First-principles data

compound  case  theory  mean d(O-Co) of the bonds to the surface [Å]  mean Bader charge of the largest adsorbed fragment of a molecule [e]  shift in the slab cell's dipole moment on inhibitor coverage, relative to the uninhibited surface (positive end towards vacuum counted as positive) [e Å]
native cobalt oxide, modelled as wurtzite CoO(0001) with 5.7 bridging OH/nm²  inhibitor layer of acetylacetone (enol) (bound by Hacac + OH* → C5H7O2* + H2O), lateral cell area 1.40 nm², 0.7 molecules per square nanometre  r2SCAN+rVV10  2.00  -0.76  0.33